Calculated properties

DD-RSH-CAM run on HfZrO4 in P-1, interstitial Ti, an ordered alloy (remark: a lower state may be missing; the carriers may be the host's own; a charge may not be stable; this method missed its lab check) finished: lowest value of q among the stable charge states = -2 e
r2SCAN on HSE06 geometries run on hexagonal GaN, Os_Ga, +3 charge state, spin-1, near-C_3v symmetry finished: net spin magnetization summed over all Ga sites = 0.18 electrons, net spin magnetization summed over all N sites = 0.78 electrons, net spin magnetization summed over all Os sites = 1.03 electrons
TASK on r2SCAN+rVV10 geometries run on 2H-WSe2 (P63/mmc) with Cl on 1% of the Se sites (3.2×10²⁰ cm⁻³), bulk layered crystal, periodic array of neutral dopants, at the undoped r2SCAN+rVV10 lattice, no spin-orbit coupling (remark: not checked against measurements) finished: energy of the conduction valley at 0.25 of the way from K to H relative to the band edge in the undoped host = 0.186 eV, variation with doping of E_c − E_CBM for the valley at 0.25 of the way from K to H = -0.005 eV, E_v − E_v,K (undoped host) = 0.222 eV, Δ(E_VBM − E_K) of the valence valley at K on doping = -0.005 eV
DFT-HSE06 run on ZnTe in F-43m, V_Zn, ground-state structure at each charge state q (remark: the spin is unsure; not checked against measurements) finished: lowest principal elastic dipole moment at charge 0 (positive sign: defect expands the lattice) = -3.7 eV, intermediate eigenvalue of the elastic dipole tensor in charge state 0 (positive for lattice expansion) = 1.3 eV, largest principal value of the elastic dipole tensor in charge state 0 (positive for lattice expansion) = 3.3 eV
TASK run on substitutional N on an O site near the amorphous Al2O3/amorphous InGaZn4O7 interface, a-InGaZn4O7 side of interface 1, d = 6.4 Å (remark: one site in one model; a metastable level in HSE06; the glass itself may hold the carrier; a nearby site is lower; a lower state of another sort isn't counted; includes a wider rearrangement of the stack; the same calculation in HSE06 missed its lab check) finished: ε(+5/+4) − E_VBM, a-InGaZn4O7 = 0.92 eV
rev-vdW-DF2 run on Cu(iPr-amd) adsorbed on Al-terminated θ-CuAl2(001) precovered with 16.4 H per nm², 1.83 nm² cell, iPr-amd: N,N'-diisopropylacetamidinate (remark: this method missed its lab check on clean surfaces; the surface itself rearranges; the layer rearranges into a higher form than its reference, and a lower one may exist; may include a further rebuilding of the surface) finished: energy of adsorption (negative = exothermic) = -4.17 eV, shift in adsorption energy vs. the clean surface (positive if weaker) = 0.14 eV
r2SCAN-D4//rev-vdW-DF2 run on solid Sc(thd)3, type: molecular crystal, space group: C2/c, Z (primitive): 4, model: ordered (actual crystal disordered) (remark: the same calculation in rev-vdW-DF2 missed its lab check on differences between like compounds; melting and decomposition are ignored; this method overstates metal-organics' vapor pressures, on average over tenfold) finished: log10 of the 25 °C saturation vapor pressure in Pa = -3.3, log10 of the 125 °C saturation vapor pressure in Pa = 2.7, log10 of the 175 °C saturation vapor pressure in Pa = 4.6, log10 of the 225 °C saturation vapor pressure in Pa = 6.2, T_sub at a vapor pressure of 1 Torr = 386 K
r2SCAN on r2SCAN+rVV10 geometries run on Ge(100)-(2×1), with one OH and one H on each dimer, and every OH on the same side of the row, O atom (in HO4Ru; bonded to Ru) of reacted RuO4 (turned into HO4Ru (with H from the slab, on Ge)), coverage 0.78 per nm² (remark: other products may be lower; less sure, as electrons probably drifted into a level that the hole pulls down) finished: Bader charge of O with the core hole (hole charge included) = -0.41 e, increase in the adsorbate's Bader electron population with the core hole (an overestimate of the charge transfer) = 0.39
DD-r2SCAN run on corundum (Al2O3), Os_Al, ground-state structure at each charge state q (remark: not checked against measurements) finished: relaxation volume in charge state +1 with the Fermi level at the valence band maximum = 7.2 Å^3, V_rel (q = +1, E_F = CBM) = 15.3 Å^3
optB88-vdW on rev-vdW-DF2 geometries run on clean RuAl(110), ordered monolayer of the carboxylic acid C13H10O2 (R-COOH → RCOO* + ½ H2, R = biphenyl-4-yl) (remark: not checked against measurements; r2SCAN+rVV10's magnetism here may be an artefact; a small difference, which magnifies errors) finished: incremental reaction energy per added molecule (3.19 → 3.99 nm⁻², negative if exothermic) = -2.7 eV
r2SCAN ΔSCF on r2SCAN+rVV10 geometries run on bare monoclinic HfO2(-111), F atom (bonded to Cl, and to Hf of the surface; F-Cl 1.85 Å, F-surface Hf 2.29 Å) of intact adsorbed ClF3, coverage 0.76 per nm² (remark: not checked against measurements; at best metastable, as a reacted form is lower; less sure, as electrons probably drifted into a level that the hole pulls down) finished: ΔBE(F 1s) vs. F bonded to Cl at 1.71 Å in ClF3(g) = -2.04 eV, final-state (screening) part of the F 1s shift (relative to F bonded to Cl in gaseous ClF3, 1.71 Å from its heavy neighbour) = -2.45 eV
HISS run on β-Si3N4, Ge_Si-C_Si associate, spin state with total moment 1 μB for defect charge +1 and 0 μB for defect charge 0, metastable form of the defect at charge 0 finished: mass-weighted structural difference ΔQ = (Σ m_i ΔR_i²)^½ between charge states +1 and 0 = 4.05 amu^½ Å, largest atomic displacement between the +1 and 0 charge states = 0.69 Å
DFT-r2SCAN run on GaAs in F-43m, copper replacing gallium at the arsenic core of the Lomer edge dislocation, Burgers vector 1/2⟨110⟩, line along ⟨110⟩, glide plane (001), core structure: 5/7 ring, one defect per 16.0 Å of line (remark: the crystal between the cell's cores is strongly sheared) finished: nearest-neighbor distance of Cu at the dislocation core, charge state -2 = 2.40 Å, Löwdin charge on Cu at the dislocation core in charge state -2 = 0.71 e, lowest-energy site to core center distance (q = -2) = 3.3 Å, excess Voronoi volume of its most stable site in the clean dislocation core, for charge state -2 = 18.9 %
r2SCAN+rVV10 run on single CuInP2S6-type layer of AgInP2Se6, zero-polarization structure, full cell relaxation (remark: not checked against measurements; it has no polar well) finished: E_rel (reference: polar phase) = -0.01 meV per 10-atom cell
LAK ΔSCF on r2SCAN geometries run on amorphous 2:1:2 indium-gallium-zinc oxide, Ga atom (neighbours O at 1.81, 1.82 and 1.93 Å; H at 1.60 Å; nearest metal Ga at 3.05 Å; 1.6 Å from the defect) at an O vacancy holding one H (charge +1; as H on metal; the missing O was bonded to 1 In, 1 Ga and 1 Zn; nearest metals Ga at 1.7 Å, In at 2.3 Å, Zn at 2.4 Å, In at 3.3 Å and Zn at 3.3 Å) (remark: not checked against measurements; a learned potential made the glass; without the cell's charged background, about 0.2 eV higher per unit of positive charge) finished: Ga 2p chemical shift in binding energy, referenced to the average of all Ga sites in the defect-free film = 0.39 eV
HISS run on V_O defect in the vicinity of the interface between a-Al2O3 and the (11-20) surface of ZnO, in a-Al2O3, 4.2 Å from interface 1, site bonded to 3 Al, E_F at the ZnO VBM, referenced to molecular O2 (remark: one site in one model; a lower structure may be missing; not checked against measurements) finished: E_form(q = +2) = -3.19 eV
ωB97X-D3(BJ) run on gaseous Y(NH2)(OEt)2, name: amidodiethoxoyttrium finished: Y Hirshfeld charge = 0.94 e, Hirshfeld group charge q(NH2) of the amido ligand = -0.30 e, Hirshfeld q(OEt) per ligand = -0.32 e
TASK run on N occupying a lattice site of Si with additional H near the interface between a film of HfO2 and its Si(001) substrate, interface 1 (HfO2 on the upper Si(001) face), 1.8 Å into the Si (remark: one site in one model; shallow levels aren't counted; includes a wider rearrangement of the stack; its depth differs with its charge) finished: stable charge state throughout the Si band gap = 0.00 e
RPBE on rescaled r2SCAN geometries run on an extra B atom in amorphous W2N, in one cell, at the highest saddle of the easiest endless path, with nearby atoms W 1.99, W 2.09, W 2.16, W 2.21 Å away, without zero-point energy (remark: not checked against measurements; for H in metallic glasses such barriers are mostly above the measured ones; a learned potential made the glass) finished: activation energy of permeation per atom, relative to α-rhombohedral B = 1.86 eV
RPBE//rev-vdW-DF2 run on reaction SiH3N(CH3)2* → SiH2N(CH3)2* + H* on Si-terminated NbSi2(10-12) precovered with 7.8 CH3 per nm², A = 1.53 nm² (remark: the surface itself rearranges; may include a further rebuilding of the surface; getting through the layer probably has a higher barrier; it binds differently on the clean surface) finished: difference in gas-referenced transition-state energy between the covered and clean surfaces (covered − clean) = 1.90 eV
rev-vdW-DF2 run on AlH(CH3)2 adsorbate on Ni2Al3(10-11), Al-terminated finished: nearest-neighbor distance from adsorbate Al to surface Al = 2.65 Å, shortest interfacial H–Al bond, adsorbate H to surface Al = 1.69 Å, Al–C bond length in the adsorbate = 1.98 Å, Al–H bond length in the adsorbate = 1.82 Å
DFT-r2SCAN run on Ru in P63/mmc, Ni_Ru-O_i pair, supercell of 96 sites, pair distance 2.83 Å, 3 shared host neighbours, O with 4 neighbouring Ru finished: change in relaxation volume upon pair formation = 0.2 Å^3, max. displacement of a matrix atom = 0.38 Å, QTAIM atomic charge q(Ni) = 0.02 e, shortest nickel-ruthenium distance = 2.60 Å, displacement of Ni from the ideal lattice site = 0.05 Å, QTAIM atomic charge q(O) = -0.96 e
DLPNO-CCSD(T)/CBS//B3LYP-D4 plus ωB97M-V/SMD solvation run on cleavage of the Si–Si bond in the Si cluster model SiH(SiH3)(OH)-SiH3 by aqueous NH2O⁻, extra explicit waters: 3, etchant: 1 M, mechanism: associative (remark: this method missed its lab check; the change with temperature is unreliable) finished: log10 of the Eyring rate constant per bond (s⁻¹) at 80 °C and 1 M etchant = 7.1
DFT-r2SCAN run on amorphous 3:2:1 indium-gallium-zinc oxide, O atom (bonded to 2 In and 2 Zn; 3.35 Å from the defect) at an O vacancy (charge +2; the missing O was bonded to 1 In, 1 Ga and 1 Zn; nearest metals Ga at 2.2 Å, In at 2.5 Å, Zn at 2.6 Å, In at 3.1 Å and Ga at 3.5 Å) (remark: not checked against measurements; a learned potential made the glass; without the cell's charged background, about 0.2 eV higher per unit of positive charge; with the core hole its sign may differ) finished: O 1s binding energy shift in the initial-state approximation, relative to the O mean in the pristine film = -0.28 eV, initial-state O 1s core-level shift (CLS) from the same atom's binding energy in the pristine structure = 0.04 eV
HSE06 at r2SCAN's lattice run on wurtzite ZnO in P63mc, Cu on Zn's site next to Na on Zn's site, charge 0, Cs symmetry, atom: the defect's Na, with 4 O as neighbours finished: ω_E (stiffest axis, all other atoms clamped) = 288 1/cm
ωB97M-V//ωB97X-D3(BJ) run on gas-phase protolysis MnCp2 + HCOOH → Mn(HCOO)Cp + CpH (remark: this method missed its lab check on transition metals' reaction enthalpies; a ground state's spin is unsure) finished: molar reaction enthalpy Δ_rH at T = 298 K = -32.1 kJ mol⁻¹, ΔG_r at 1 bar and 100 °C = -39.9 kJ mol⁻¹, ΔG_r at 1 bar and 200 °C = -42.1 kJ mol⁻¹, ΔG_r at 1 bar and 300 °C = -44.4 kJ mol⁻¹, ΔG_r at 1 bar and 400 °C = -46.7 kJ mol⁻¹
r2SCAN+rVV10 run on α-quartz SiO2(10-10) with 7.6 vicinal silanols per nm², band of the rock of CH3 bonded to Si (the highest in wavenumber of 3 such; 3 modes per cell) at the reacting site after the step O-H* + SiMe3(NMe2) → O-SiMe3* + HNMe2, 1.3 nm² cell (remark: the product may have lower forms) finished: contribution of the assigned motion to the band = 76 %
LAK on r2SCAN geometries run on amorphous gallium zinc oxide with an atomic Ga:Zn ratio of 1:2, Ga atom (bonded to 4 O at 1.77 to 1.91 Å), pristine, quenched model 5 (remark: such values missed their lab check; a learned potential made the glass) finished: ⁷¹Ga quadrupole coupling constant (C_Q) = -21.1 MHz
PBEsol ΔSCF on HSE06 geometries run on Al2O3 on SiO2 (both amorphous), Al atom (bonded to 1 H at 1.56 Å and 3 O at 1.72 to 1.83 Å; bonded to the added H; 0.5 Å into the amorphous SiO2 from the interface) at interstitial H (charge -1; 1.4 Å into the amorphous SiO2 from the interface) in a stack (remark: atoms' shifts narrowly missed their lab check; one small model of the interface; the frozen core made Al's shifts 12% off in test molecules) finished: final-state (screening) contribution to the Al 2p binding energy shift relative to the same atom in the defect-free structure = -0.11 eV
DFT-r2SCAN run on Os in P63/mmc, F_i, most favorable position, F 4-fold coordinated by Os finished: shortest fluorine-osmium distance = 1.94 Å, separation of the fluorine atom from the closest ideal F-neighboring osmium lattice site = 1.50 Å
ωB97M-V/C-PCM//B3LYP-D4 run on aqueous-phase scission of the tin–oxygen bond in Sn(OH)-OSnOH (a molecular model for SnO) by HCl, with 3 extra waters treated explicitly, 1 mol L⁻¹ preassembled etchant, metal first coordinates the incoming group (remark: this method missed its lab check; includes the metal's uptake of water; the metal may hold too few waters; forms with a further bridge, which can be much lower, were left out) finished: Gibbs energy change ΔG for forming the prereaction complex from the separated reactants at 25 °C = -138.1 kJ mol⁻¹, Gibbs free energy of the first transition state (Sn–Cl formation, Sn–O cleavage and H transfer) relative to the separated reactants at 25 °C = -143.3 kJ mol⁻¹, relative Gibbs energy ΔG of the intermediate (bond uncleaved, incoming non-water group bound to the metal, 25 °C, separated reactants as zero) = -139.8 kJ mol⁻¹, product-complex free energy at 25 °C, referenced to the free reactants = -131.7 kJ mol⁻¹
ωB97M-V/SMD//B3LYP-D4 run on second transition state in the aqueous oxidation of the Si-H bond of Si(OSiH3)(SiH3)2-H (a cluster model of silicon's native oxide) by H2O2 with HF, 3 further explicit waters, etchant at 1 mol/L, its parts already together, multistep oxidation; at this point: H-O forms, Si-H breaks, O-O breaks and H transfer finished: Si-H WBO (bond to leaving group) = 0.56, IAO charge on the central Si atom = 0.84 e, q_IAO(leaving H) = -0.16 e